Calculated properties

- Hf4MoS8Te2 in P3m1: rVV10 DOS near EF (about ±0.4 eV) 0.343 states/eV per atom, GH 23.43 GPa, polycrystalline Young's modulus (Hill) 58.15 GPa, elastic stiffness coefficient c11 115.3 GPa, elastic stiffness coefficient c12 23.03 GPa, elastic stiffness coefficient c13 12.81 GPa